Computed values

At the r2SCAN+U level, BaNi2TiO6 (Ama2) shows a largest atomic moment of 1.66 μB, a magnetisation of 0.00 T and a lead of parallel spins over the best other order of -1 meV per magnetic atom.
At the DFT-r2SCAN level, Ta21Os8C18 (P-3) (remark: the magnetic order is undecided) shows a largest atomic moment of 0.16 μB, a magnetisation of 0.01 T, a size of the spin polarisation at Fermi level of 2 % and a lead of parallel spins over the best other order of 0.0 meV per magnetic atom.
According to r2SCAN+rVV10, PtVSbS6 (P2/c) has a largest atomic moment of 1.48 μB, a magnetisation of 0.00 T and a lead of parallel spins over the best other order of -74 meV per magnetic atom.
According to DFT-r2SCAN, Sr5VSb4 (P1) has a largest atomic moment of 1.68 μB and a size of the spin polarisation at Fermi level of 21 %.
At the DFT-r2SCAN level, Co2Rh (Pnma) shows a largest atomic moment of 2.16 μB, a magnetisation of 1.56 T, a size of the spin polarisation at Fermi level of 54 % and a lead of parallel spins over the best other order of 159 meV per magnetic atom.
According to r2SCAN+U, Cu2Ni2O5 (P2/m) has a largest atomic moment of 1.65 μB, a magnetisation of 0.00 T, a size of the spin polarisation at Fermi level of 0.00 % and a lead of parallel spins over the best other order of -117.1 meV per magnetic atom.
According to r2SCAN+U, NiZr2O5 (P2_1/c) has a largest atomic moment of 1.67 μB, a magnetisation of 0.00 T and a lead of parallel spins over the best other order of -54 meV per magnetic atom.
At the r2SCAN+U level, Ac2Mo2O7 (I4_1/a) shows a largest atomic moment of 1.20 μB, a magnetisation of 0.29 T and a lead of parallel spins over the best other order of 16 meV per magnetic atom.